Simulation summary

formula; case; theory; remark; energy of the 5th of 5 peaks in the oxygen K-edge X-ray absorption spectrum [eV]
amorphous 4:1:1 indium-gallium-zinc oxide; O atom (neighbours Ga at 1.93 Å (which has 4 O), In at 2.11 Å (5 O), In at 2.13 Å (5 O), In at 2.24 Å (6 O)), pristine structure from quench run 5, 1 eV line broadening, absolute energy scale set by the measured peak of ZnO; LAK with a full core hole on r2SCAN geometries; "such values missed their lab check; a learned potential made the glass"; 546.9